First-principles data

compound, space group, system, method, computed bandgap energy [eV]
CeAg3Bi2, No. 164, -, rMS-RPBEl, 0.00
Ti6CuTeSe, P-6, -, HISS+SOC, 0.00
SnGe4SSe4, R3m, -, HSE, 0.59
CoNiV4Se8, No. 2, 10 GPa, GGA-PBEsol, 0.00